Simulation summary

r²SCAN gives an O atom (bonded to 4 In; 3.13 Å from the defect) (the higher in shift of 2 such) at an O vacancy holding two H (charge 0; as two H on metals; the missing O was bonded to 4 In; nearest metals In at 1.8 Å, In at 2.4 Å, In at 2.5 Å, In at 3.1 Å and In at 3.7 Å) in amorphous In2O3 (a-In2O3) (remark: not checked against measurements; a learned potential made the glass; with the core hole its sign may differ) an initial-state contribution to the O 1s binding energy shift from the average over O atoms in the defect-free film of -0.03 eV and an initial-state O 1s core-level binding energy shift relative to the same atom in the defect-free structure of -0.24 eV.
harmonic transition-state theory on r2SCAN+rVV10//rev-vdW-DF2 predicts that the reaction Ru(Me-amd)* + H* → Ru* + HMe-amd* on Ru(10-15) (HMe-amd: N,N'-dimethylacetamidine, Me-amd: N,N'-dimethylacetamidinate) (remark: the same calculation in rev-vdW-DF2 missed its lab check on barriers; the saddle is only one stage's, and another may be higher; DFT didn't follow the whole path) has a log10 of the site-normalized forward rate constant in s⁻¹ at unit coverages, 200 °C of -6.1, a log10 of the site-normalized forward rate constant in s⁻¹ at unit coverages, 300 °C of -3.0, a log10 of the site-normalized forward rate constant in s⁻¹ at unit coverages, 400 °C of -0.8 and a log10 of the site-normalized backward rate constant in s⁻¹ at unit coverages, 300 °C of 2.1.
scalar-relativistic r2SCAN predicts that the isolated neutral P–Pb diatomic system (lowest unrestricted SCF solution located) has a ⟨S²⟩ at 0.7 Å of 0.75, a ⟨S²⟩ at 0.8 Å of 0.75, a ⟨S²⟩ at 0.9 Å of 0.75, a ⟨S²⟩ at 1 Å of 0.76, a ⟨S²⟩ at 1.1 Å of 0.76 and a ⟨S²⟩ at 1.2 Å of 0.76.
scalar-relativistic MP2 gives the isolated neutral Mn–Bi diatomic system (lowest unrestricted SCF solution located) (remark: less sure, as one determinant describes the pair poorly; unlike r2SCAN's) a net number of unpaired electrons at 1.3 Å of 0.00.
LDA on r2SCAN geometries predicts that slip by 1/2[1-10] on the (111) plane in gallium phosphide (GaP) (F-43m) (on the shuffle plane, slip plane compressed equibiaxially by 2%) (remark: not checked against measurements) has an unstable stacking fault energy γ_usf with in-plane relaxation also allowed of 1254 mJ/m².
optB88-vdW//r2SCAN+rVV10 predicts that the reaction BuPO3H2 → O2P(OH)Bu* + H* (by O-H scission; BuPO3H2 = butylphosphonic acid) on hydroxylated monoclinic ZrO2 (-111) surface with a bridging OH density of 4.5 nm⁻² (surface cell area 1.33 nm²) (remark: r2SCAN+rVV10 missed its lab check on barriers; a lower path may exist) has an energy of the transition state with respect to the separated reactants of -2.43 eV.
rev-vdW-DF2//r2SCAN+rVV10 gives AlMe2Cl adsorbed on a free monolayer of WS2 (molecular adsorbate, areal density 0.72 nm⁻²) (remark: not checked against measurements) an E_ads (vs. ½ [AlMe2Cl]2) of 0.11 eV.
LAK on r2SCAN geometries gives an O atom (bonded to 1 Ga and 2 Zn at 1.84 to 1.92 Å) in InGaZnO4 (amorphous, quench rate = 270 K/ps) (undefected host, quenched structure no. 2) (remark: such values missed their lab check; a learned potential made the glass) an oxygen-17 quadrupolar coupling C_Q of 4.71 MHz.
r²SCAN gives Li diffusing by the vacancy mechanism in cobalt silicide (CoSi2) (Fm-3m) (on the Si sublattice, in a pair with one Si vacancy) (remark: not checked against measurements; an upper bound; a lower path may be missing; activation energies built on it missed their lab check) a migration energy for three-dimensional diffusion of 1.67 eV and a highest transition-state energy among the impurity hops, referenced to the ground-state impurity–vacancy complex of 1.04 eV.
PBE0-D3(BJ)//ωB97X-D3(BJ) predicts that the gas-phase dissociative electron attachment e⁻ + GeBr2I → GeBrI + Br⁻ (remark: not checked against measurements) has a thermochemical onset at 0 K of -1.56 eV.
r²SCAN gives the (-111) facet of gallium oxide (Ga2O3) (C2/m) (β-gallia-type structure, axes b < c < a, β = 104°, 16.1 Å slab, relaxed in the 1×1 cell, cut between atomic planes 0.30 Å apart, with O outermost on both sides) (remark: may be a surface state) an ionisation potential (vacuum level minus highest occupied level) of 7.17 eV.
DD-PBE0 on HSE06 geometries gives the H interstitial next to the H interstitial in ordered Hf0.5Zr0.5O2 (Pc) (polar orthorhombic phase, Hf and Zr in alternate (001) planes, charge -1, spin 1/2, about C1 symmetry, nucleus: Zr with 7 O at 2.06 to 2.33 Å and 1 H at 2.22 Å, 3.71 Å from the atom with the most spin) (remark: not checked against measurements; this charge is never the stable one) a quadrupolar coupling constant of ⁹¹Zr of -19.4 MHz.